First-principles data

At the r²SCAN+SOC level, Mg1 N1 Zr3 in Pmmm, #47 ((100) biaxial strain, ε = -1.2%) shows an average volume per atom of 18.8 Å³ per atom.